crystal; symmetry; system; theory; remark; result
hexagonal LaRu3Si2; #191; at 12 GPa; PBE; without LO-TO splitting; highest Γ-point phonon frequency 460 cm⁻¹
monoclinic AlAsGa3P3; #8; biaxially strained by +2% in the (001) plane; r2SCAN; -; directional harmonic mean hole mass ⟨1/mh*⟩⁻¹ 0.221 mₑ